formula & space group & functional & formation energy [eV per atom] \\
\hline
PbGeSe$_{2}$ & P2$_{1}$/m, monoclinic & rVV10 & -0.39 \\
ordered Ba$_{0.5}$Ca$_{0.5}$Cu$_{2}$O$_{2}$ & I-4m2, tetragonal & MACE-MPA-0+D3(BJ) (machine-learned potential) & -1.43 \\